First-principles data

At the r2SCAN on HSE06 geometries level, substitutional silver (Ag_Si) in diamond cubic silicon (Fd-3m, #227) (charge 0, spin 1/2, about Cs symmetry, nucleus: Si with 4 Si at 2.34 to 2.36 Å, 6.73 Å from the atom with the most spin, mean of 3 alike) (remark: not the lowest state that a search found; not HSE06's ground state; may be spin-contaminated; sensitive to the k-mesh; rough, as it's sensitive to the k-mesh; the isotropic part lacks core polarization) shows an isotropic ²⁹Si hyperfine coupling a of 20.6 MHz and an axial ²⁹Si hyperfine coupling b (A∥ = a + 2b) of 3.90 MHz.